Within r2SCAN, tantalum iron boride (TaFeB) [No. 189] is found to have a largest atomic magnetic moment of 1.64 Bohr magnetons, a saturation magnetization of 0.12 T, an absolute DOS spin polarization at EF of 28 % and an energetic preference for ferromagnetism over the lowest-lying alternative ordering of -107 meV per magnetic atom. Within r2SCAN+U, CaNiMoO6 [P312] is found to have a formation energy per atom of -1.9 eV per atom. magnesium beryllium oxide (Mg2BeO3) [No. 36] was studied in r2SCAN, where its formation energy per atom equals -2.9 eV per atom. Within r2SCAN, WNF [No. 55] is found to have a density of 9.09 g/cc, a ΔE vs. competing phases of 318 meV atom⁻¹, a cohesive energy (E_coh) of 5.67 eV per atom and a DOS at the Fermi level of 0.39 per eV per atom. Sc2Ge2Te5 [No. 1] was studied in r2SCAN+rVV10, where its magnetic moment equals 0.0 μ_B/atom. Within r2SCAN+rVV10, Y2MoO5(O2) [Cc] is found to have a magnetic moment of 0.0 μ_B/atom. Within r2SCAN, MnCo2Ga4 intermetallic [No. 166] is found to have a density of 8.05 g/cc, a ΔE vs. competing phases of -7 meV atom⁻¹, a cohesive energy (E_coh) of 3.66 eV per atom and a DOS at the Fermi level of 0.35 per eV per atom. magnesium niobium oxide (MgNb3O6) [No. 182] was studied in r2SCAN, where its average volume per atom equals 12 Å^3/atom. actinium rhodium oxide (AcRhO3) [No. 221] was studied in r2SCAN, where its formation energy per atom equals -2.2 eV per atom. manganese gallium oxide (Mn3GaO6) [No. 206] was studied in r2SCAN+U, where its incompressibility equals 190 GPa. Within r2SCAN+rVV10, platinum aluminum chromium selenide (PtAlCrSe4) [No. 11] is found to have a magnetic moment of 0.0 μ_B/atom. Fe7GaAl4 intermetallic [No. 164] was studied in PBEsol+DMFT at 600 K with a fixed double counting, where its DMFT magnetic-ion character of the band-edge states (lesser of the two edge values, 0 if there is no gap or a broad band defines it) equals 0.00 % and its DMFT lasting moment m averaged over the Fe sites equals 1.31 Bohr magnetons. yttrium niobium palladium selenide (YNbPd2Se5) [No. 1] was studied in r2SCAN+rVV10, where its magnetic moment equals 0.0 μ_B/atom. Within r2SCAN+DMFT at 600 K, nickel palladium oxide (NiPdO3) [No. 65] (double counting: following, bands: r2scan, kelvin: 600) is found to have a DMFT magnetic-ion character of the band-edge states (lesser of the two edge values, 0 if there is no gap or a broad band defines it) of 0.00 %. The (100) surface of TiTe3 [P21/m] was studied in r2SCAN+rVV10, where its surface energy per unit area equals 0.3 J/m^2. indium aluminum oxide (InAlO3) [No. 159] (non-spin-polarized) was studied in r2SCAN+U, where its density equals 5.96 g/cc. Cu4MnFeO6 [Cm] was studied in r2SCAN+U, where its magnetic moment equals 0.0 μ_B/atom. barium yttrium indium antimonide (Ba3YInSb4) [No. 5] was studied in r2SCAN, where its magnetic moment equals 0.0 μ_B/atom. LiTi3CN3 [No. 221] was studied in r2SCAN, where its incompressibility equals 258 GPa. low quartz (silicon dioxide) was studied in r2SCAN0, where its computed Eg equals 9.0 eV. Experiment gives it a band gap of 9.0 eV (quartz, approximate). Within DD-r2SCANH with spin-orbit coupling, Rb4NaGeO3(NH)(NH2) [No. 2] is found to have a bandgap difference (lowest direct − fundamental, DD-r2SCANH) of 0.03 eV. Within derived from r2SCAN and from AFQMC on cohesion (with the RPA's size correction), lithium carbide (Li4C3) [No. 12] is found to have an AFQMC cohesive energy density of 0.436 eV/Å³. Within r2SCAN, FeRhAl2 intermetallic [No. 139] is found to have an incompressibility of 169 GPa. Within r2SCAN+rVV10, rubidium indium telluride (RbInTe2) [No. 15] is found to have a magnetic moment of 0.0 μ_B/atom.